Task: estimate the RPBE ΔSCF on r2SCAN+rVV10 geometries result for a surface Mo atom (bonded to 10 Mo, and to Mo of the adsorbate; level with the adsorbate-free surface's top heavy atom) beside reacted Mo(NtBu)2(NMe2)2 (split into C10H24MoN3 (on Mo) and C2H6N (on Mo)) on clean Mo(110) (at a coverage of 0.65/nm²) (remark: its lab check passed, but had no case like this; other products may be lower).
Answer: core-level Mo 3d5/2 binding energy (from the Fermi level, calibrated to one measured line) 227.71 eV and core-level Mo 3d5/2 binding-energy shift (relative to the substrate's own line) -0.19 eV